Q: What does MS-PBEl give for PtPd2Cu [Cmmm]?
A: The mean density of states in a window of roughly ±0.2 eV centred on E_F is 0.945 states/eV per atom and the mean Fermi velocity ⟨v_F⟩ is 3.996 10⁵ m/s.

Task: estimate the DFT (r2SCAN) result for Zr2FeHg [P4/mmm].
Answer: mean density of states in a window of roughly ±0.2 eV centred on E_F 0.584 states/eV per atom, mean Fermi velocity ⟨v_F⟩ 3.665 10⁵ m/s, spin polarisation near the Fermi level -12.22 % and largest local magnetic moment (spin contribution) 2.077 μB

Task: estimate the DFT (PBEsol) result for Mo2P3 [P-6m2] (+1.5% isotropic strain within the (0001) plane).
Answer: mean density of states in a window of roughly ±0.2 eV centred on E_F 0.217 states/eV per atom, E_strain 5.621 meV/atom and mean in-plane stress σ_∥ (positive = tensile) 3.826 GPa

Q: What does DFT (r2SCAN) give for CaScGa [P6_3/mmc]?
A: The mean density of states in a window of roughly ±0.2 eV centred on E_F is 0.154 states/eV per atom.

Task: estimate the hybrid DFT (HSE06) result for MgLa2FeS6 [R-3].
Answer: mean density of states in a window of roughly ±0.2 eV centred on E_F 0.193 states/eV per atom, spin polarisation near the Fermi level -15.15 % and largest local magnetic moment (spin contribution) 1.214 μB

Q: What does optB88-vdW give for La2Rh [R-3m] (-2.4% isotropic strain within the (0001) plane)?
A: The mean density of states in a window of roughly ±0.2 eV centred on E_F is 1.059 states/eV per atom, the mean Fermi velocity ⟨v_F⟩ is 3.511 10⁵ m/s, the E_strain is 4.494 meV/atom and the mean in-plane stress σ_∥ (positive = tensile) is -1.038 GPa.

Task: estimate the TM result for TaIn [P2_13].
Answer: mean density of states in a window of roughly ±0.2 eV centred on E_F 0.860 states/eV per atom

Q: What does DFT (r2SCAN) give for HfNbPd [P4/nmm]?
A: The mean density of states in a window of roughly ±0.2 eV centred on E_F is 0.742 states/eV per atom, the free-carrier plasma energy in the c direction is 4.101 eV, the orientation-averaged ρλ product is 12.09 10⁻¹⁶ Ω m², the basal-plane ρλ is 11.34 10⁻¹⁶ Ω m² and the (ρλ)_c is 13.93 10⁻¹⁶ Ω m².